Calculated properties

| crystal | space group | case | functional | remark | result |
|---|---|---|---|---|---|
| the Σ3 (55-1)/(117)[1-10] asymmetric tilt grain boundary in fluorite NiSi2 | - | - | PBEsol + Landauer transport | the same calculation in r2SCAN missed its lab check on pure metals' clean boundaries | specific resistance (resistance × area) 3.07 fΩ m²; R̄ (incident from (55-1) grain) 64.5 %; R̄ (incident from (117) grain) 62.8 %; G/A (Landauer) 0.2070 ×10¹⁵ S/m² |
| Ba-substituted polar orthorhombic ZrO2 with Ba on 3.12% of cation sites and 1.56% of the O sites vacant to compensate it | - | film orientation (111), biaxial strain 0%, one Zr31BaO63 SQS, switching path: uniform, polar ↔ spacer layer swap | DFT-PBEsol | the same calculation in r2SCAN+rVV10 missed its lab check; real films switch at far lower fields | intrinsic E_c from the steepest slope of the path (forward) 9.4 MV/cm; ideal coercive field from the steepest point of the switching energy profile, backward 7.1 MV/cm |
| Nb | Im-3m | Mo substituting for Nb at the (112) coherent twin boundary, after in-plane rigid-body translation from the ideal configuration | PBEsol on r2SCAN geometries | not checked against measurements | ΔE_seg (site adjacent to the fault plane, nearest position, negative = segregation favored) 0.151 eV; minimum segregation energy among sites near the fault, negative if attractive 0.031 eV |
| fragmentation of surface-bound SiIN(C(CH3)(NCH3))(CH3) into SiI and N,N'-dimethylacetamidinate (Me-amd) adsorbates on MnP-type RhSi(011) with silicon termination (lattice constants b < a < c) | - | Me-amd: N,N'-dimethylacetamidinate | r2SCAN+rVV10//rev-vdW-DF2 | not checked against measurements | ΔE of reaction with adsorbates at infinite separation 0.50 eV |
| gas-phase reaction La(OiPr)3 + NH3 → La(NH2)(OiPr)2 + iPrOH | - | - | ωB97M-V//PBE0-D3(BJ) | not checked against measurements | heat of reaction at 298 K (ΔH, negative if exothermic) 88.0 kJ/mol; ΔG (298 K, 1 bar) 76 kJ/mol; ΔG (500 K, 1 bar) 66 kJ/mol; ΔG (700 K, 1 bar) 54 kJ/mol |
| SiH3CH3 on (010)-oriented ScSi with a mixed Sc/Si terminating layer (crystal axes chosen so that c < a < b) | - | - | r2SCAN+rVV10//rev-vdW-DF2 | the same calculation in rev-vdW-DF2 missed its lab check | adsorption energy E_ads (negative = bound) -1.18 eV; E_f [CH4(g)/SiH4(g)/H2(g) reference] -0.92 eV |
| 4H-SiC | P63mc | gallium dopant on a carbon site, 2b site, CN = 4 (Si), d_avg = 1.88 Å | r2SCAN with HSE06 band edges | such peaks were too low in GaN; this method missed its lab check on levels | PL peak position for radiative hole capture by the -1 charge state 1.46 eV |
| amorphous SiO2 surface at a coverage of 4.1 OH per nm² | - | C atom (in a molecule with no bond to the surface; bonded to 3 H and C) of intact adsorbed BuNH2, coverage 0.69 × 10¹⁴ cm⁻² | PBEsol ΔSCF on r2SCAN+rVV10 geometries | its lab check passed, but had no case like this; one small patch, and a learned potential made the glass; the surface is metastable, as it has a lower form | C 1s BE (vs. E_vac of the adsorbate-free surface, one-point calibration to experiment) 289.44 eV |
| gaseous MoI3 | - | - | PBE0-D3(BJ) | - | E(BS doublet) − E(quartet) 65.4 kJ/mol |
| Si(100)-(2×1) with two Cl per dimer, one on each dimer atom | - | reaction Cl* + PH3 → PH2* + HCl, 1.18 nm² surface unit cell | ωB97M-V//r2SCAN+rVV10 | not checked against measurements; the gaseous product is hardly bound there | energy change of reaction from isolated reactants to adsorbed products 0.70 eV |
| bixbyite In2O3 | Ia-3 | interstitial nitrogen atom, q = +1, point group C1 | DFT-r2SCAN | - | N-O bond distance at the defect site 1.251 Å; total magnetic moment (spin contribution) 2 μ_B |
| low-density a-InGaZnO4 (ρ = 4.75 g/cm³) | - | O atom (bonded to 1 In and 2 Ga; 3.24 Å from the defect) at an O vacancy (charge 0; the missing O was bonded to 1 In and 1 Ga; nearest metals In at 1.6 Å, Ga at 1.6 Å, In at 3.2 Å, Zn at 3.6 Å and Ga at 3.8 Å) | LAK on r2SCAN geometries | such values missed their lab check; a learned potential made the glass | oxygen-17 quadrupolar coupling C_Q 4.83 MHz |
| Al3 Nb1 | I4/mmm | tetragonal D0_22, Al excess of 0.2 at.% | RPBE + transition-state theory with r2SCAN vibrations | the same calculation in r2SCAN missed its lab check on diffusion in compounds; leaves out a mechanism that could be faster; a lower path may exist | E_a(Al, ⊥ c, 300 °C) for net transport, non-tracer 3.19 eV; log10 D of Al (D in cm²/s, net transport, not tracer) at 100 °C, perpendicular to the c axis -43.1; log10 D of Al (D in cm²/s, net transport, not tracer) at 300 °C, perpendicular to the c axis -28.0; log10 D of Al (D in cm²/s, net transport, not tracer) at 400 °C, perpendicular to the c axis -23.9 |
| Ga2O3 in the amorphous state | - | Ga atom (bonded to 5 O at 1.90 to 2.07 Å), pristine structure from quench run 1 | r2SCAN with semicore states | such values missed their lab check; a learned potential made the glass | ⁷¹Ga NMR quadrupolar coupling parameter C_Q 6.9 MHz |
| fluorite-type CoSi2 | Fm-3m | Zr on Co's site | RPBE | not checked against measurements | relaxation volume ΔV_rel 17.6 Å3; biaxial strain coefficient of the defect formation energy ((001) plane, tensile positive), lowest value over all orientations -423 meV/%; biaxial strain coefficient of the defect formation energy ((001) plane, tensile positive), highest value over all orientations 0 meV/%; lowest slope of formation energy vs. tensile strain among defect orientations, uniaxial stress along [100] -130 meV/%; rate of change of the formation energy with uniaxial-stress tensile strain along [100], highest value over orientations 130 meV/% |
| Ru atom dissolved interstitially in amorphous LaAlO3 | - | charge state q = +1, lowest-energy site per supercell, averaged over supercells | DFT-r2SCAN | a learned potential made the glass | q_Bader(Ru) 0.59 e; M_tot 1 μ_B |
| R3m InGaZnO4 with 25% of the Zn atoms replaced by Mg (3.1×10²¹ cm⁻³) | - | Ga and Zn on separate crystal planes, periodically arranged neutral dopants, cell fixed to the undoped r2SCAN one, spin-orbit interaction omitted | HSE06 on r2SCAN geometries | this method missed its lab check | theoretical Δ(E_C − E_V) on doping for the host-like band edges 0.230 eV |
| bare W(110) surface | - | reaction Mo(cht)(CO)3 → C10H7MoO3* + H* (by C-H scission; Mo(cht)(CO)3 = tricarbonyl(cycloheptatriene)molybdenum) at a full inhibitor layer of bis(dimethylamino)dimethylsilane (bound by SiMe2(NMe2)2 → SiC4H12N* + C2H6N*; 1.3 per nm²), 1.48 nm² surface unit cell | rev-vdW-DF2//r2SCAN+rVV10 | not checked against measurements; the inhibitors move aside, over an unknown barrier | energy change of reaction from isolated reactants to adsorbed products -0.41 eV |
| a vacancy of Pt in free-standing monolayer 1T-PtSe2 | - | - | DFT-HSE06 | such sites, shapes and spins missed their lab check | net spin magnetic moment (q = +1) 1 μ_B; net spin magnetic moment (q = 0) 0.0 μ_B; net spin magnetic moment (q = -1) 1 μ_B; net spin magnetic moment (q = -2) 0.0 μ_B |
| Zn in place of one Si atom 1.9 Å below the Si-terminated TaSi2(10-12) surface | - | - | rev-vdW-DF2 | - | Zn height above the topmost atoms of the clean surface -2.00 Å; displacement Δr of Zn from its nominal lattice site 0.12 Å; Zn–Si NN distance 2.53 Å; Zn–Ta NN distance 2.63 Å; q_Bader(Zn) -0.20 e; maximum relaxation distance of any host atom 0.10 Å |
| amorphous hydrogenated silicon carbonitride (a-SiCN:H) containing 39 at.% hydrogen (Si36N22C28H54 model) | - | reaction Si-C + HF → Si-F + H-C of one molecule with one Si-C bond, attack at the Si of one SiN2C2 unit, 1.92 Å bond picked for low saddle-point energy, leaving C attached to 1 H and 3 Si at 93°, 102° and 146° to this bond | transition-state theory on r2SCAN+rVV10 | not checked against measurements; the glass is a bond-switching model; may be several orders of magnitude too high; no tunnelling or back reaction | common logarithm of the rate constant in s⁻¹ at T = 25 °C, given a molecule neighboring the bond 4.3; log10 of the number of reactions per bond per second at 25 °C when equilibrated with the gas at 1 bar 3.6 |
| NbAs | I41md | free-standing 1.18 nm thick (001) film, 8 atomic layers, unlike faces with the top one Nb-terminated, with 8.3 N atoms/nm² adsorbed in an ordered layer on the top face | RPBE on rescaled r2SCAN geometries | this method missed its lab check on elements' work functions | average work function of the top and bottom surfaces 5.69 eV |
| NiSi | Pnma | 0.2 at.% excess Si | PBEsol + dilute-defect thermodynamics | the same calculation in r2SCAN missed its lab check on diffusion in compounds | c-axis effective activation energy for diffusion mediated by Si vacancies at 300 °C, E_f + E_m 4.35 eV; Q_eff (Ni interstitial, ∥ c, 300 °C), formation plus migration 4.48 eV; Q_eff (Si interstitial, ∥ c, 300 °C), formation plus migration 2.81 eV |
| gaseous CuBr2⁺ | - | triplet, cation of: copper dibromide | ωB97M-V//ωB97X-D3(BJ) | the singlet is spin-contaminated, so the true gap is probably about twice this; a ground state's spin is unsure | triplet-to-singlet electronic energy change 0.03 eV |
| bare (10-10) face of AlN | - | surface N atom (bonded to 3 Al, and to Mg of the adsorbate; 0.1 Å above the adsorbate-free surface's top heavy atom; one of 2 alike) beside intact adsorbed MgCp2, coverage 1.08 × 10¹⁴ cm⁻² | PBEsol ΔSCF on r2SCAN+rVV10 geometries | its lab check passed, but had no case like this; partly dissociated, with a bond stretched by over 18% | N 1s BE (vs. E_vac of the adsorbate-free surface, one-point calibration to experiment) 401.06 eV; ΔBE(N 1s) vs. the substrate peak -0.30 eV |
| Al(C2H5)2F adsorbed on NiAl(110) exposing both Al and Ni atoms | - | - | r2SCAN+rVV10//rev-vdW-DF2 | the same calculation in rev-vdW-DF2 missed its lab check | adsorption energy E_ads (negative = bound) -1.67 eV; E_f (vs. Al(s), CH4(g), HF(g), H2(g)) 0.15 eV |
| pristine Ru(0001) | - | Cl atom (in CH3AlCl; bonded to Al, and to Ru of the surface) of reacted AlMeCl2 (split into CH3AlCl (on Ru) and Cl (on Ru)), coverage 0.99 × 10¹⁴ cm⁻² | r2SCAN ΔSCF on r2SCAN+rVV10 geometries | not checked against measurements; other products may be lower | core-level Cl 2p3/2 binding-energy shift (relative to Cl bonded to Al in gaseous AlMeCl2, after adding the adsorbate-free surface's work function) -2.36 eV; initial-state part of the Cl 2p3/2 shift (relative to Cl bonded to Al in gaseous AlMeCl2, after adding the adsorbate-free surface's work function) 0.75 eV; final-state (screening) part of the Cl 2p3/2 shift (relative to Cl bonded to Al in gaseous AlMeCl2, after adding the adsorbate-free surface's work function) -3.11 eV |
| 3R-MoS2 | R3m | silicon dopant on a sulfur site, Wyckoff 3a site with 3 Mo neighbours, mean distance 2.40 Å, chemical potentials set to the elemental phases | rev-vdW-DF2 with HSE06 band edges | a lower state may be missing; not checked against measurements | formation energy for E_F in the middle of the band gap 2.91 eV; most stable charge state with the Fermi level at midgap -1 e |
| the reaction CH3C(O)CC(CH3)O* + O* → CH3C(O)CC(CH2)O* + OH* on Mo(110) | - | - | rev-vdW-DF2 | - | r(C···H) of the scissile bond in the transition structure 1.64 Å; transition-state H–O distance for the bond being formed 1.09 Å; imaginary frequency of the transition state (magnitude, rigid slab) 482 cm-1; q_Bader(ads) at the TS -2.73 e; ΔZPE‡ (forward) -0.11 eV |
| Si2N2O | Cmc21 | vacancy of Si, charge -3, spin 1/2, about C1 symmetry, nucleus: Si with 3 N at 1.63 to 1.77 Å and 1 O at 1.65 Å, 3.01 Å from the atom with the most spin | r2SCAN on HSE06 geometries | the isotropic part lacks core polarization | ²⁹Si isotropic hf coupling (A_xx + A_yy + A_zz)/3 11.5 MHz; ²⁹Si anisotropic hyperfine parameter b (with A∥ = a + 2b) 0.53 MHz |
| an isolated pair of neutral Al and Rb atoms | - | lowest electronic state found, spin-unrestricted | scalar-relativistic r2SCAN | - | difference between the numbers of majority- and minority-spin electrons at 2.2 Å 2; difference between the numbers of majority- and minority-spin electrons at 2.4 Å 2; difference between the numbers of majority- and minority-spin electrons at 2.6 Å 2; difference between the numbers of majority- and minority-spin electrons at 2.8 Å 2 |
| Al on Sn's site in free-standing monolayer 1T-SnS2 | - | - | r2SCAN+rVV10 | a lower bound, as the guest's own compounds aren't counted; not checked against measurements | E^f(q = 0) at the Sn-rich limit, Al chemical potential set by bulk fcc Al -0.17 eV; E^f(q = 0) at the S-rich limit, Al chemical potential set by bulk fcc Al -1.55 eV |